DFT results

Task: estimate the r2SCAN+rVV10 on r2SCAN geometries result for an excess Al atom in non-crystalline Al2SiO5 (net charge 0, mean of per-cell minimum-energy sites) (remark: not checked against measurements; a learned potential made the glass).
Answer: solution energy (against bulk Al) 1.05 eV and solution energy (against a free Al atom) -2.69 eV

Q: What does r2SCAN+rVV10 give for the reaction [C2H3O2]* + Hf(MeCp)2Me(OMe) → Me* + [C2H3O2]Hf(MeCp)2(OMe)* (Hf(MeCp)2Me(OMe) = methoxo(methyl)bis(methylcyclopentadienyl)hafnium) at a full inhibitor layer of acetic acid (bound by AcOH → C2H3O2* + ½ H2; 7.4 per nm²) on bare W(110) (1.48 nm² cell) (remark: not checked against measurements; from a constrained structure, not a true saddle)?
A: The transition-state energy (relative to the separated reactants) is 6.67 eV and the activation barrier (from the adsorbed state) is 7.32 eV.

Q: What does scalar-relativistic Hartree-Fock give for the Cd + I system (two neutral atoms in free space) (lowest state found, head-on (180° c.m. scattering), c.m. energies) (remark: not checked against measurements)?
A: The distance of closest approach (at 1000 eV) is 0.733 Å and the distance of closest approach (at 3000 eV) is 0.528 Å.

Task: estimate the one-shot HSE06 on r2SCAN+rVV10 orbitals and geometries result for a free-standing (001) film of 2 cation layers cut from polar orthorhombic (Pca21) Hf0.5Zr0.5O2 (polar axis c, Hf and Zr in alternate planes, with 1 × (OH⁻ added on the positive face and H⁺ added on the negative face) per 26 Å² cell) (remark: this method missed its lab check; it may have no barrier to the lower form; sensitive to the arrangement of H; only metastable; the k-mesh can miss a band edge).
Answer: ionisation energy (from the bulk band edge, polarization's positive face) 7.74 eV and ionisation energy (from the bulk band edge, polarization's negative face) 7.36 eV

Task: estimate the HSE06 on r2SCAN+rVV10 geometries result for polar orthorhombic HfO2 (space group Pca2₁) ((001) film, +3% biaxial strain, lowest-barrier unconstrained switching path found, 32 f.u.).
Answer: theoretical band gap (at the transition state) 6.21 eV

Q: What does r2SCAN+rVV10 give for Er-substituted polar orthorhombic HfO2 with Er on 6.25% of cation sites and 1.56% of the O sites vacant to compensate it ((001) thin film under -2% biaxial strain, one quasirandom Hf30Er2O63 supercell)?
A: The volume per cation site is 32.56 Å³, the mean polar displacement of the anions from their fluorite sites is 0.285 Å and the mean in-plane stress (positive if tensile) is -10.1 GPa.

Task: estimate the DFT (r2SCAN) result for a substitutional Pd dopant (Pd_Si) in Si (remark: may be far off, from a poor partition).
Answer: Bader charge of the Pd atom (defect charge 0) -1.02 e and Bader charge of the Pd atom (defect charge -1) -1.19 e

Q: What does HSE06 on r2SCAN geometries give for a Ga atom (neighbours O at 1.79, 1.83 and 1.88 Å; nearest metal Ga at 2.85 Å; 1.74 Å from the defect) at an O vacancy (charge +1; the missing O was bonded to 2 Ga; nearest metals Ga at 1.7 Å, Ga at 1.9 Å, Ga at 2.6 Å, In at 3.3 Å and In at 3.6 Å) in non-crystalline In-Ga oxide of metal composition In:Ga = 1:2 (remark: a learned potential made the glass; this form is never the stable one in HSE06)?
A: The net s spin on the atom (in its PAW sphere) is 0.037 electrons, the net p spin on the atom (in its PAW sphere) is 0.076 electrons and the net d spin on the atom (in its PAW sphere) is 0.017 electrons.

Task: estimate the scalar-relativistic MP2 result for the O + Nb system (two neutral atoms in free space) (lowest state found, head-on (180° c.m. scattering), c.m. energies) (remark: not checked against measurements).
Answer: distance of closest approach (at 1000 eV) 0.4348 Å

Q: What does DFT (r2SCAN) give for the asymmetric 44.4° grain boundary (1 -11 5)/(-1 -1 1) (Σ21) in CsCl-type RuAl (remark: not checked against measurements)?
A: The grain boundary energy is 1.81 J/m².

Q: What does hybrid DFT (HSE06) give for a Sr substitutional on In (Sr_In) in ZnInGaO4 (R3m)?
A: The distance from the Sr atom to its nearest neighbour, O (charge -1) is 2.40 Å and the displacement of the Sr atom from the lattice site (charge -1) is 0.02 Å.

Q: What does rev-vdW-DF2 give for AlH2(N(CH3)2) adsorbed on Al/Ni-terminated NiAl(110)?
A: The shortest bond from adsorbate Al to surface Ni is 2.46 Å, the shortest bond from adsorbate Al to surface Al is 2.75 Å, the shortest bond from adsorbate N to surface Al is 2.04 Å, the shortest bond from adsorbate H to surface Ni is 1.56 Å, the Al-N bond length within the adsorbate is 1.95 Å and the C-N bond length within the adsorbate is 1.48 Å.

Q: What does hybrid DFT (HSE06) give for Fe_W with adjacent adsorbed H in monolayer 2H-WSe2 without substrate (remark: the same atoms are lower as another defect; a hybrid suits the metal reservoir poorly; a lower bound, as the guest's own compounds aren't counted; not checked against measurements)?
A: The formation energy when neutral (W-rich, with Fe from bcc Fe and H from H2 gas) is 3.25 eV and the formation energy when neutral (Se-rich, with Fe from bcc Fe and H from H2 gas) is 1.31 eV.

Q: What does r2SCAN + SOC + Boltzmann transport with a constant relaxation time give for PbPt2O4 (P-1) (r2SCAN-relaxed structure, a < b < c) (remark: the same calculation in r2SCAN missed its lab check on Hall coefficients for a constant mean free path; so anisotropic that a polycrystal's value can lie far from the mean)?
A: The ordinary weak-field Hall coefficient at 295 K (negative if electron-like) (averaged over directions) is -1.60 ×10⁻¹⁰ m³/C.

Task: estimate the harmonic transition-state theory on RPBE//rev-vdW-DF2 result for the SiClI2* → SiClI* + I* step on the Si-terminated RhSi(011) slab (MnP prototype, axes b < a < c) (remark: no saddle, as the path falls straight to the products; a reactant or product has no intact minimum).
Answer: log10 of the backward rate constant in s⁻¹ (300 °C, per site at unit coverages) 9.1

Q: What does ωB97X-D3(BJ) give for gaseous Nb(OEt)5⁻ (doublet, anion of: pentaethoxoniobium)?
A: The Hirshfeld charge on the Nb atom is 0.83 e, the least positive Hirshfeld charge on one ethoxo ligand is -0.41 e, the most positive Hirshfeld charge on one ethoxo ligand is -0.32 e, the Hirshfeld spin population on the Nb atom is 0.80, the lowest Hirshfeld spin population on one ethoxo ligand is 0.01 and the highest Hirshfeld spin population on one ethoxo ligand is 0.06.

Task: estimate the DFT (r2SCAN) result for B on Mg's site next to B on Mg's site in MgO (Fm-3m) (charge 0, C2 symmetry, local vibrational mode: the 3rd highest of 6, shared by the defect's B and B) (remark: its lab check passed, but had no case like this; the structure may be metastable in r2SCAN).
Answer: harmonic wavenumber 827 cm-1 and harmonic wavenumber (¹⁰B in place of ¹¹B at both of the defect's B) 850 cm-1

Q: What does transition-state theory on r2SCAN+rVV10 give for one Kr atom in a-SiBCN (8 at.% H, Si28B24N54C8H10 supercell) (one cell's bottleneck, ring composition 5 Si, 4 B, 1 C, 8 N, center 1.68 Å from the nearest unperturbed host atom, shortest guest–host distance 1.94 Å (Kr–H)) (remark: not checked against measurements; the glass is a bond-switching model; uncertain by an order of magnitude or more; a real film may be far more permeable)?
A: The log10 of the permeability in mol/(m s Pa) (that cell's, dilute gas, 200 °C) is -26.2 and the log10 of the permeability in mol/(m s Pa) (that cell's, dilute gas, 400 °C) is -22.7.

Q: What does r2SCAN+rVV10 give for a free-standing (11-20) film of 10 cation layers cut from wurtzite (P63mc) ZnO (with 3 HF taken up on each face per 29 Å² cell) (remark: not checked against measurements)?
A: The effective coordination number in cation layer 1 (counted from the surface, mean of both faces) is 4.7, the effective coordination number in cation layer 2 (counted from the surface, mean of both faces) is 4.0, the effective coordination number in cation layer 3 (counted from the surface, mean of both faces) is 4.0, the effective coordination number in cation layer 4 (counted from the surface, mean of both faces) is 4.0 and the effective coordination number in cation layer 5 (counted from the surface, mean of both faces) is 4.0.

Task: estimate the ωB97M-V//r2SCAN+rVV10 result for the reaction O-H* + MoO2Cl2 → O-MoO2Cl* + HCl at a full inhibitor layer of (diethylamino)trimethylsilane (bound by SiMe3(NEt2) + H* → SiC3H9* + C4H11N; 2.7 per nm²) on a-Al2O3 with a surface OH coverage of 7.2 per nm² (1.11 nm² supercell) (remark: not checked against measurements; one patch of a glass that a learned potential made; the slab has a lower form).
Answer: transition-state energy (relative to the separated reactants) 0.16 eV, activation barrier (from the adsorbed state) 0.77 eV, reaction energy (from the separated reactants to the adsorbed products) -0.45 eV and reaction energy (from the separated reactants to the separated products) -0.32 eV

Task: estimate the HSE06 on r2SCAN geometries result for a Zn atom (bonded to 4 O at 1.88 to 2.10 Å) in non-crystalline In–Ga–Zn oxide with [In]:[Ga]:[Zn] = 3:1:2 (defect-free, melt-quenched sample 6) (remark: such values missed their lab check; a learned potential made the glass).
Answer: quadrupole coupling C_Q of ⁶⁷Zn -21.9 MHz

Q: What does r2SCAN-D4/SMD//B3LYP-D4 with 12 explicit outer waters give for the dissociation C6H8O7 ⇌ C6H7O7⁻ + H⁺ in water (ligand, in any protonation state: citrate) (remark: the method's mean absolute error on like measurements is 2.0 log units)?
A: The pKa at 25 °C is 1.5.

Task: estimate the r2SCAN-D4//ωB97X-D3(BJ) result for the gas-phase dissociation Cu(PMe3) → Cu + PMe3 (remark: not checked against measurements).
Answer: bond dissociation energy at 0 K 1.18 eV

Q: What does LAK on r2SCAN geometries give for an In atom (neighbours O at 2.11, 2.17, 2.20, 2.22, 2.22 and 2.22 Å; nearest metal Ga at 3.02 Å; 5.08 Å from the defect) at an O vacancy (charge +1; the missing O was bonded to 1 In and 2 Ga; nearest metals Ga at 1.8 Å, Ga at 1.9 Å, In at 2.3 Å, In at 3.5 Å and Ga at 3.6 Å) in non-crystalline In-Ga oxide of metal composition In:Ga = 1:1 (remark: a learned potential made the glass; this form is never the stable one in HSE06)?
A: The net s spin on the atom (in its PAW sphere) is 0.002 electrons, the net p spin on the atom (in its PAW sphere) is 0.001 electrons and the net d spin on the atom (in its PAW sphere) is 0.001 electrons.